When a Na2MnP2O7(01-1) slab [P-1] (top layer NaO, then O) is calculated with r2SCAN+U, the tensile surface stress averaged over directions is 0.6 N/m.